[PET-OMat-S (machine-learned potential)] Sn2Ti4CP (No. 164), silicon substitutional on carbon (SiC), 1 in 4: substitution energy E_sub = 1.61 eV
[SevenNet-0 (machine-learned potential)] tugtupite (AlBeNa4Si4O12Cl), neutral vacant silicon site (VSi), 46-atom cell, from the pure elements: defect formation energy = 15.09 eV
[PET-OMat-S (machine-learned potential)] Ga7BIn4P8As4 (No. 42): Voigt–Reuss–Hill shear modulus = 39.86 GPa, VRH Young's modulus = 99.67 GPa, max. Γ phonon freq. (computed cell) = 528.5 cm⁻¹, ΔH_mix relative to Ga2InP2As (Pmm2) and B2InP2As (Pmm2) = 18.06 meV/atom, VRH Poisson's ratio = 0.250, Vickers hardness (empirical model) = 6.018 GPa
[PBEsol] Fe2WMn3B4 (No. 38): net magnetization = 0.81 μB/atom
[HSE06] AuNi4Y2As3 (No. 115), neutral yttrium-on-nickel antisite defect (YNi) (site 1 of 3), 30-atom cell, from the pure elements (remark: doubtful: it includes the strain energy of another functional's geometry): defect formation energy = 1.00 eV
[r²SCAN] AlGd, (110) slab, about 8 Å thick, with Ga for the outermost Al: net magnetization = 3.90 μB/atom
[HSE06] lutetium(III) telluride (No. 148): calculated minimum direct band gap = 1.965 eV
[PBEsol] La4PoTe3 (No. 221): atomic volume = 33.2 Å³ per atom
[HSE06] Mg2AgInS4 (Cm), (010) surface, 6.1 Å film: ionization potential (IP) = 5.98 eV
[PBEsol] Cu3ScY2 (No. 123): lowest zone-centre optic mode frequency (negative when imaginary) = 77.32 cm⁻¹
[PBEsol+DMFT] Cu4PtCo (No. 164): highest long-lived on-site d-electron moment in the paramagnetic (PM) phase = 1.279 μB, maximum instantaneous local moment of a d shell = 1.805 μB, quasiparticle mass renormalisation = 3.179
[r²SCAN] GeSi7 (Pmma), neutral Si vacancy (site 5 of 5), 32-atom cell: mean outward relaxation of the nearest neighbours around the defect = -0.089 Å, largest host-atom relaxation distance = 0.119 Å
[LDA] W3NbSe6Te2 (No. 156), neutral niobium-on-tellurium antisite defect (NbTe) (site 1 of 2), 36-atom cell: near-Fermi-level density of states (DOS, window half-width ≈ 0.4 eV) = 0.372 states/eV per atom
[r2SCAN+rVV10] TaPdF6, oxygen substitutional on fluorine (OF) (site 1 of 2) in a sheet, 1 in 24: work function = 6.19 eV
[AM05] Sc3Ru4Si (P4/mmm), neutral Ru-on-Si antisite, 32-atom cell: near-Fermi-level density of states (DOS, window half-width ≈ 0.4 eV) = 0.843 states/eV per atom
[r2SCAN+D4+SOC] AlGaIn2Se6 (001) surface (No. 15), 5.3 Å film (remark: doubtful: it includes the strain energy of another functional's geometry): specific surface energy = 0.24 J/m²